Calculated properties

pyrite-type CdSe2 (Pa-3)
functional: PET-MAD-S 1.6 (machine-learned potential)
volume: 24.8 Å³ per atom

tantalum carbide (Ta4C3) (R3m)
functional: r2SCAN
remark: doubtful: it includes the strain energy of another functional's geometry
energy of formation: -0.68 eV per atom